Computed values

compound, symmetry, system, method, result
Cr2VO5, Cmcm, -, DFT-r2SCAN, computed bandgap 0.48 eV
ordered Sc₂Se₂.₅S₀.₅, "F222, no. 22", -, r2SCAN+rVV10, total magnetic moment per atom 0.00 μ_B/atom
NaScSe₂, "R3̄m, no. 166", neutral Sc vacancy, DFT-r2SCAN, change in total cell magnetization due to one vacancy 0.00 μ_B
Co₂Ni₂Cu, "P3̄m1, no. 164", -, DFT-r2SCAN, density ρ 9.23 g/cm3; E_hull (compound itself excluded from the hull) 31 meV atom⁻¹; cohesive energy E_c 4.52 eV/atom; N(E_F) 0.63 per eV per atom